compound & space group & case & functional & result \\
\hline
WRu2 & C2/c & Hf substituting for W, 1 in 16 & DFT-HSE06 & density of electronic states g(E) within roughly 0.4 eV on either side of the Fermi level 0.561 states/eV per atom \\
tetragonal Mg$_{12}$Sc & #139 & - & DFT-HSE06 & density of electronic states g(E) within roughly 0.4 eV on either side of the Fermi level 0.391 states/eV per atom \\
NiAs-type AlP & - & Sn$_{Al}$, sublattice concentration 1/36 & DFT-HSE06 & density of electronic states g(E) within roughly 0.4 eV on either side of the Fermi level 0.119 states/eV per atom \\
tetragonal Ba$_2$Au$_3$Zn$_4$Ge & #115 & Ag$_{Au}$ (5-fold site), with 6.67% silver & DFT-HSE06 & density of electronic states g(E) within roughly 0.4 eV on either side of the Fermi level 0.393 states/eV per atom \\
Ir2Si & Pnma & Cu substituting for Si, 25% Cu & r2SCAN+SOC & density of electronic states g(E) within roughly 0.4 eV on either side of the Fermi level 0.590 states/eV per atom \\
TiAl2 & I41/amd & Li substituting for Ti, 1 in 8 & optB88-vdW & density of electronic states g(E) within roughly 0.4 eV on either side of the Fermi level 0.442 states/eV per atom \\
tetragonal Ca$_2$Rh$_3$CuSb$_4$ & #115 & neutral H$_{i}$, 30-atom supercell & rev-vdW-DF2 & density of electronic states g(E) within roughly 0.4 eV on either side of the Fermi level 0.527 states/eV per atom \\
tetragonal BaPt$_2$Ga$_2$ & #129 & neutral V$_{Pt}$ (5-fold site), 30-atom supercell & r2SCAN+SOC & density of electronic states g(E) within roughly 0.4 eV on either side of the Fermi level 0.499 states/eV per atom \\
MoSi2-type Ti2Pd & I4/mmm & W substituting for Ti, 1 in 18 & r2SCAN+SOC & density of electronic states g(E) within roughly 0.4 eV on either side of the Fermi level 0.751 states/eV per atom \\
trigonal TaSnSSe$_3$ & #156 & neutral Sn$_{Ta}$, 24-atom supercell & MVS & density of electronic states g(E) within roughly 0.4 eV on either side of the Fermi level 0.211 states/eV per atom \\
hexagonal Mn$_3$Al$_{10}$ & #194 & - & DFT-HSE06 & density of electronic states g(E) within roughly 0.4 eV on either side of the Fermi level 0.335 states/eV per atom; degree of spin polarisation around E$_F$ -20.80 %; largest on-site spin moment 2.798 Bohr magnetons \\
cubic Zr$_4$As$_3$ & #220 & neutral V$_{Zr}$, 28-atom supercell & DFT (LDA) & density of electronic states g(E) within roughly 0.4 eV on either side of the Fermi level 0.584 states/eV per atom \\
monoclinic Ti$_3$TaC & #12 & F$_{C}$, sublattice concentration 1/6 & r2SCAN+SOC & density of electronic states g(E) within roughly 0.4 eV on either side of the Fermi level 1.012 states/eV per atom \\
β-MoB$_2$ & - & - & OFR2 & density of electronic states g(E) within roughly 0.4 eV on either side of the Fermi level 0.294 states/eV per atom \\
RuO2 & P42/mnm & Co substituting for Ru, 12.5% Co & DFT-r2SCAN & density of electronic states g(E) within roughly 0.4 eV on either side of the Fermi level 0.578 states/eV per atom \\
triclinic Y$_3$CuAl$_3$ & #2 & neutral V$_{Al}$ (next to 2 Al), 28-atom supercell & DFT-HSE06 & density of electronic states g(E) within roughly 0.4 eV on either side of the Fermi level 0.664 states/eV per atom \\
orthorhombic SrIr$_2$B$_2$ & #70 & Ga$_{B}$, sublattice concentration 1/12 & optB88-vdW & density of electronic states g(E) within roughly 0.4 eV on either side of the Fermi level 0.205 states/eV per atom \\
monoclinic Ta$_7$Mo & #10 & W$_{Ta}$ (site 2 of 4), sublattice concentration 1/28 & rev-vdW-DF2 & density of electronic states g(E) within roughly 0.4 eV on either side of the Fermi level 1.192 states/eV per atom \\
monoclinic Si$_5$Ge$_3$SnC & #8 & - & DFT-PBEsol & density of electronic states g(E) within roughly 0.4 eV on either side of the Fermi level 0.087 states/eV per atom; enthalpy of mixing ΔH$_{mix}$ from the Cm end members Si$_5$Ge$_3$Sn$_2$ and Si$_5$Ge$_3$C$_2$ 85.49 meV atom⁻¹ \\
trigonal Hf$_2$Zr$_2$NbS$_{10}$ & #164 & neutral Nb$_{i}$, 45-atom supercell & HSE06+D3(BJ) & density of electronic states g(E) within roughly 0.4 eV on either side of the Fermi level 0.302 states/eV per atom \\
BaMg2AgGe & I4mm & - & DFT-HSE06 & density of electronic states g(E) within roughly 0.4 eV on either side of the Fermi level 0.365 states/eV per atom \\
KLi6IrO6 & R-3m & neutral O interstitial, 28-atom cell & DFT-PBEsol & density of electronic states g(E) within roughly 0.4 eV on either side of the Fermi level 0.291 states/eV per atom; degree of spin polarisation around E$_F$ -61.95 %; total magnetic moment per cell 4 Bohr magnetons; largest on-site spin moment 1.044 Bohr magnetons \\
SrPtAu11 & P-1 & - & DFT-HSE06 & density of electronic states g(E) within roughly 0.4 eV on either side of the Fermi level 0.235 states/eV per atom \\
Y2IrPdC & P4/mmm & - & mBEEF & density of electronic states g(E) within roughly 0.4 eV on either side of the Fermi level 0.392 states/eV per atom \\